| formula | space group | functional | average distance from the Ir site to the atoms in its nearest-neighbour shell [Å] |
|---|---|---|---|
| monoclinic Ir4Ni4Ge3Si5 | Pm, monoclinic | GGA-PBEsol | 2.510 |